[r2SCAN+rVV10] orthorhombic cesium monoxide (Cs2O) (Pnma): total magnetic moment per atom = 0.00 μB per atom